| Formula | Space group | Method | Hole polaron binding energy (Fröhlich model) [meV] | Fröhlich binding energy for electrons [meV] |
|---|---|---|---|---|
| monoclinic Cu$_{2}$ZnSiTe$_{2}$S$_{2}$ | C2 | r²SCAN | 16 | 7 |
| ZnAl$_{2}$O$_{4}$ spinel | Fd$\bar{3}$m | r²SCAN | 327 | 135 |
| Ca3AsN | Pnma | r²SCAN | 48 | 46 |
| cubic ordered In$_{0.75}$Al$_{0.25}$Sb | P$\bar{4}$3m | r²SCAN | 3 | 1 |
| α-GeSe | Pnma | r²SCAN | 17 | 10 |
| orthorhombic ZnGeN$_{2}$ | - | r²SCAN | 110 | 39 |
| triclinic Lu$_{4}$Hf$_{3}$O$_{12}$ | P$\bar{1}$ | r²SCAN | 422 | 216 |
| theta-Al$_{2}$O$_{3}$ | - | r²SCAN | 480 | 159 |
| kesterite-type Cu$_{2}$ZnSnS$_{4}$ | - | r²SCAN | 13 | 6 |
| cubic ordered Cd$_{0.75}$Zn$_{0.25}$S | P$\bar{4}$3m | r²SCAN | 48 | 21 |
| hexagonal GaTe | - | r²SCAN | 7 | 6 |
| monoclinic Na$_{3}$GaS$_{3}$ | P2$_{1}$/c | r²SCAN | 158 | 61 |
| monoclinic Ag$_{2}$CdSiTeS$_{3}$ | Cm | r²SCAN | 30 | 14 |
| cubic GaP | - | r²SCAN | 10 | 9 |
| cubic ordered Mg$_{0.25}$Zn$_{0.75}$S | P$\bar{4}$3m | r²SCAN | 57 | 27 |
| orthorhombic ordered ScOBr$_{0.5}$Cl$_{0.5}$ | Pmm2 | r²SCAN | 225 | 226 |
| ottemannite Sn$_{2}$S$_{3}$ | Pnma | r²SCAN | 37 | 40 |
| orthorhombic RbAuTe | Pmma | r²SCAN | 17 | 17 |
| triclinic ordered AgCd$_{0.5}$Zn$_{1.5}$GaS$_{4}$ | P1 | r²SCAN | 47 | 19 |
| ZrP2S6 | P42/m | r²SCAN | 50 | 41 |
| tetragonal AgZn$_{2}$AlS$_{4}$ | I$\bar{4}$2m | r²SCAN | 53 | 23 |
| NaCl-type BaO | - | r²SCAN | 236 | 145 |
| GaAlSb2 | R3m | r²SCAN | 3 | 1 |
| orthorhombic GeO | Pca2$_{1}$ | r²SCAN | 98 | 91 |